DFT-HSE06 predicts that an H interstitial near where Al$_{2}$SiO$_{5}$ meets the (0001) face of GaN (2.4 Å into the GaN from interface 2, the N face, (000-1), of GaN against Al2SiO5, bonded to 1 Ga + 1 N at charge +1, bonded to 2 Ga at charge -1) (remark: one site in one model) has a total spin magnetization in charge state +1 of 0.00 μ_B, a d(H–N), shortest bond of the H atom, q = +1 of 1.005 Å and an IAO-based partial atomic charge on H at total charge +1 of 0.26 e.
DFT-HSE06 gives an O vacancy with added 2 H near the interface of orthorhombic Hf0.5Zr0.5O2(100) on amorphous SiO2 (1.9 Å into the amorphous SiO2 from interface 1) (remark: one site in one model) a total spin magnetization in charge state +1 of 1 μ_B and a Hirshfeld spin population of the most spin-polarized atom, Zr, charge state +1 of 0.69 μ_B.
RPBE-D3(0) on r2SCAN+rVV10 geometries gives one B atom on free-standing monolayer 1H-WSe$_{2}$ with two Se vacancies, one in each face and as close as they can be (in the landing configuration) (remark: bonds of the sheet break open) a net magnetic moment of 1 μ_B.
DFT-HSE06 predicts that a single oxygen vacancy flanked by 2 N that substitute for 2 O, near the interface of amorphous Al$_{2}$O$_{3}$ on amorphous InGaZnO$_{4}$ (z = 5.1 Å into amorphous Al$_{2}$O$_{3}$, with z = 0 at interface 1) (remark: one site in one model; the defect moves or rebonds away from this site) has a total spin magnetization in charge state +6 of 0.00 μ_B.
DFT-HSE06 predicts that Ga on Si's site near the interface of SiO2 on the polar faces of Al0.25Ga0.75N (1.8 Å into the amorphous SiO2 from interface 1, the metal face, (0001), of Al0.25Ga0.75N against SiO2, at a site bonded to 4 O) (remark: one site in one model) has a total spin magnetization in charge state +1 of 0.00 μ_B, a d(Ga–O), shortest bond of the Ga atom, q = +1 of 1.741 Å and an IAO-based partial atomic charge on Ga at total charge +1 of 1.24 e.
rev-vdW-DF2 on r2SCAN+rVV10 geometries predicts that one Cl atom on free-standing graphene with a divacancy whose 4 rim atoms are replaced by N (in the landing configuration) has a net magnetic moment of 1 μ_B.
DFT-HSE06 gives an O vacancy with added H near the interface of SiO2 on Si(001) (model 3) (0.3 Å into the Si from interface 1) (remark: one site in one model) a total spin magnetization in charge state 0 of 1 μ_B, a d(H–Si), shortest bond of the H atom, q = 0 of 1.489 Å, an IAO-based partial atomic charge on H at total charge 0 of -0.11 e and a Hirshfeld spin population of the most spin-polarized atom, Si, charge state 0 of 0.48 μ_B.
DFT-HSE06 gives S on N's site with added H near the interface of Si3N4 on the polar faces of GaN (interface 1 (Si$_{3}$N$_{4}$ on Ga-polar GaN(0001)), 3.9 Å into the GaN) (remark: one site in one model) a total spin magnetization in charge state +1 of 1 μ_B and a Hirshfeld spin population of the most spin-polarized atom, Ga, charge state +1 of 0.31 μ_B.
DFT-HSE06 gives V_N + H near the Si$_{3}$N$_{4}$/Si(001) interface (z = 3.7 Å into amorphous Si$_{3}$N$_{4}$, with z = 0 at interface 1) (remark: one site in one model) a total spin magnetization in charge state -1 of 1 μ_B, a d(H–Si), shortest bond of the H atom, q = -1 of 1.556 Å, an IAO-based partial atomic charge on H at total charge -1 of -0.21 e and a Hirshfeld spin population of the most spin-polarized atom, Si, charge state -1 of 0.21 μ_B.
rev-vdW-DF2 on r2SCAN+rVV10 geometries gives a lone P atom on free-standing monolayer h-BN with one B vacancy whose 3 bordering atoms are exchanged for O (in the landing configuration) a net magnetic moment of 3 μ_B.
DFT-HSE06 predicts that a C vacancy near the interface of SiO2 on 4H-SiC(1-100) (2.1 Å into the 4H-SiC from interface 2, at a site bonded to 4 Si) (remark: one site in one model) has a total spin magnetization in charge state 0 of 0.00 μ_B and a shortest distance between Si atoms on opposite sides of the vacancy, charge state 0 of 2.53 Å.
DFT-HSE06 gives an As vacancy near the interface of Al2O3 on Ga-terminated GaAs(001) (1.7 Å into the GaAs from interface 1, the upper cation-terminated (001) face of GaAs against Al2O3, at a site bonded to 4 Ga) (remark: one site in one model; the defect moves or rebonds away from this site) a total spin magnetization in charge state +2 of 1 μ_B, a shortest distance between Ga atoms on opposite sides of the vacancy, charge state +2 of 2.40 Å and a Hirshfeld spin population of the most spin-polarized atom, Ga, charge state +2 of 0.19 μ_B.
DFT-HSE06 gives an O vacancy plus Cl close to the interface between orthorhombic-phase HfO$_{2}$(100) and amorphous SiO$_{2}$ (within orthorhombic-phase HfO$_{2}$ at a distance of 0.3 Å from interface 1) (remark: one site in one model) a total spin magnetization in charge state 0 of 1 μ_B, a d(Cl–Hf), shortest bond of the Cl atom, q = 0 of 2.456 Å, an IAO-based partial atomic charge on Cl at total charge 0 of -0.23 e and a Hirshfeld spin population of the most spin-polarized atom, Si, charge state 0 of 0.56 μ_B.
HSE06+D3(BJ) gives tungsten on the hafnium site near the a-HfO$_{2}$/1L-WSe$_{2}$ interface (5.9 Å from interface 1 in a-HfO$_{2}$, coordinated by 7 O) (remark: one site in one model) a total spin magnetization in charge state 0 of 2 μ_B, a d(W–O), shortest bond of the W atom, q = 0 of 2.057 Å, an IAO-based partial atomic charge on W at total charge 0 of 1.63 e and a Hirshfeld spin population of the most spin-polarized atom, W, charge state 0 of 1.57 μ_B.
DFT-HSE06 gives near-interface Zn_Al in an a-Al$_{2}$O$_{3}$/a-In$_{3}$GaZn$_{2}$O$_{8}$ stack (2.3 Å from interface 2 in a-Al$_{2}$O$_{3}$, coordinated by 4 O) (remark: one site in one model) a total spin magnetization in charge state 0 of 1 μ_B, a d(Zn–O), shortest bond of the Zn atom, q = 0 of 1.869 Å, an IAO-based partial atomic charge on Zn at total charge 0 of 1.57 e and a Hirshfeld spin population of the most spin-polarized atom, O, charge state 0 of 0.79 μ_B.
DFT-r2SCAN predicts that an extra Ir atom in amorphous hydrogenated SiC (SiC:H) containing 42% H (net charge +1, mean of per-cell minimum-energy sites) (remark: the glass is a bond-switching model) has a total spin magnetic moment of 0.0 μ_B.
DFT-HSE06 gives interstitial H near the interface of amorphous Al2O3 on ZnO(11-20) (0.8 Å into the ZnO from interface 1, bonded to 1 O at charge +1, bonded to 2 Zn at charge -1) (remark: one site in one model; its depth differs with its charge) a total spin magnetization in charge state +1 of 0.00 μ_B, a d(H–O), shortest bond of the H atom, q = +1 of 0.967 Å and an IAO-based partial atomic charge on H at total charge +1 of 0.38 e.
DFT-HSE06 gives near-interface V_O, a-Al$_{2}$O$_{3}$ on bixbyite In$_{2}$O$_{3}$(001) (4.0 Å from interface 1 in a-Al$_{2}$O$_{3}$, coordinated by 3 Al) (remark: one site in one model) a total spin magnetization in charge state +1 of 1 μ_B, a shortest distance between Al atoms on opposite sides of the vacancy, charge state +1 of 2.90 Å and a Hirshfeld spin population of the most spin-polarized atom, Al, charge state +1 of 0.38 μ_B.
DFT-HSE06 predicts that the Si-site vacancy in the interface region of Al$_{2}$O$_{3}$ on a 4H-SiC(0001) substrate (0.8 Å into 4H-SiC from interface 1, the Si face (0001) against Al$_{2}$O$_{3}$, site bonded to 3 C + 1 O) (remark: one site in one model; the defect moves or rebonds away from this site) has a total spin magnetization in charge state +2 of 0.00 μ_B and a shortest O–C separation across the vacancy, charge state +2 of 1.28 Å.
DFT-HSE06 gives an O vacancy near the interface of orthorhombic HfO$_{2}$(100) on amorphous Al$_{2}$O$_{3}$ (distance into orthorhombic HfO$_{2}$ from interface 2: 4.6 Å, site with 3 Hf bonds) (remark: one site in one model) a total spin magnetization in charge state 0 of 0.00 μ_B and a shortest distance between Hf atoms on opposite sides of the vacancy, charge state 0 of 3.43 Å.
rev-vdW-DF2 on r2SCAN+rVV10 geometries predicts that one N atom on free-standing graphene with a 55-77 Stone-Wales defect (in the landing configuration) (remark: bonds of the sheet break open) has a net magnetic moment of 1 μ_B.
DFT-r2SCAN gives an interstitial Ge atom in hydrogenated amorphous silicon containing 10 at.% hydrogen (0 charge state, average over supercells) (remark: a learned potential made the glass; a saddle is unconfirmed; an electronic state is unsure) a M$_{tot}$ at the migration TS of 0.0 μ_B, a nearest-neighbor distance of Ge at the transition state of migration of 2.35 Å and a host strain energy at the saddle point of the hop of 2.68 eV.
DFT-HSE06 gives V_Si near the interface of a pseudomorphic Ge film on Si(001) (3.4 Å into the Si from interface 1, at a site bonded to 4 Si) (remark: one site in one model) a total spin magnetization in charge state -2 of 0.00 μ_B and a shortest distance between Si atoms on opposite sides of the vacancy, charge state -2 of 2.61 Å.
DFT-HSE06 predicts that an O vacancy with added H near the interface of Al$_{2}$O$_{3}$ on In$_{0.5}$Ga$_{0.5}$As(001) terminated by As (2.8 Å inside the amorphous Al$_{2}$O$_{3}$ layer from interface 1, the top As-terminated (001) In$_{0.5}$Ga$_{0.5}$As face) (remark: one site in one model) has a total spin magnetization in charge state +1 of 0.00 μ_B, a d(H–Al), shortest bond of the H atom, q = +1 of 1.792 Å and an IAO-based partial atomic charge on H at total charge +1 of -0.25 e.
DFT-HSE06 predicts that a regular Si-Si bond with added H near the interface of SiO$_{2}$ on relaxed Si$_{0.5}$Ge$_{0.5}$(001) (within Si$_{0.5}$Ge$_{0.5}$, 0.7 Å from interface no. 2) (remark: one site in one model) has a total spin magnetization in charge state +1 of 0.00 μ_B, a d(H–Si), shortest bond of the H atom, q = +1 of 1.649 Å and an IAO-based partial atomic charge on H at total charge +1 of -0.18 e.
DFT-HSE06 gives Ga on Al's site near the interface of Al2O3 on Al0.25Ga0.75N(0001) (1.7 Å into the amorphous Al2O3 from interface 1, the Ga face, (0001), of Al0.25Ga0.75N against Al2O3, at a site bonded to 5 O) (remark: one site in one model) a total spin magnetization in charge state -1 of 1 μ_B, a d(Ga–O), shortest bond of the Ga atom, q = -1 of 1.900 Å, an IAO-based partial atomic charge on Ga at total charge -1 of 0.86 e and a Hirshfeld spin population of the most spin-polarized atom, Ga, charge state -1 of 0.36 μ_B.
DFT-HSE06 gives oxygen interstitial near the heterointerface of an amorphous La$_{2}$O$_{3}$ film on amorphous SiO$_{2}$ (2.0 Å into the amorphous SiO2 from interface 1, bonded to 1 La + 1 O + 1 Si at charge 0, bonded to 2 Si at charge -2) (remark: one site in one model; the defect moves or rebonds away from this site; its depth differs with its charge) a total spin magnetization in charge state -1 of 1 μ_B, a d(O–Si), shortest bond of the O atom, q = -1 of 1.667 Å, an IAO-based partial atomic charge on O at total charge -1 of -0.59 e and a Hirshfeld spin population of the most spin-polarized atom, O, charge state -1 of 0.66 μ_B.
RPBE-D3(0) on r2SCAN+rVV10 geometries predicts that a defect-free freestanding 1H-MoS$_{2}$ monolayer with one B atom on it (at the saddle point for passage through the sheet) (remark: the top may be in a higher spin state; the top is a crossing of two spin states, not a saddle) has a net magnetic moment of 1 μ_B.
DFT-HSE06 predicts that oxygen interstitial near the heterointerface of an amorphous ZrO$_{2}$ film on amorphous SiO$_{2}$ (0.6 Å from interface 1 in a-ZrO$_{2}$, bonded to 2 O for q = +2 and to 2 Si + 1 Zr for q = -2) (remark: one site in one model; its depth differs with its charge) has a total spin magnetization in charge state +2 of 0.00 μ_B, a closest-neighbor bond length of the O atom, to another O, charge state +2 of 1.414 Å and an IAO-based partial atomic charge on O at total charge +2 of 0.02 e.
DFT-HSE06 gives hydrogen interstitial near the heterointerface of an amorphous HfO$_{2}$ film on amorphous In$_{2}$O$_{3}$ (depth of 0.9 Å in amorphous In$_{2}$O$_{3}$ from interface 1, 1 O neighbor(s) in charge state +1, 2 In neighbor(s) in charge state -1) (remark: one site in one model) a total spin magnetization in charge state +1 of 0.00 μ_B, a d(H–O), shortest bond of the H atom, q = +1 of 0.970 Å and an IAO-based partial atomic charge on H at total charge +1 of 0.39 e.
DFT-HSE06 gives C substituting for O, with H added, near the a-SiO$_{2}$/a-InGaZnO$_{4}$ interface (z = 2.5 Å into amorphous InGaZnO$_{4}$, with z = 0 at interface 2) (remark: one site in one model; the passivant doesn't stay bonded at the defect) a total spin magnetization in charge state +7 of 0.00 μ_B.
DFT-HSE06 predicts that an O vacancy with added 2 H near the interface of Hf0.5Zr0.5O2/SiO2 on Si(001) (0.1 Å into the amorphous SiO2 from interface 2, the first interface of SiO2 with Hf0.5Zr0.5O2) (remark: one site in one model) has a total spin magnetization in charge state +2 of 0.00 μ_B.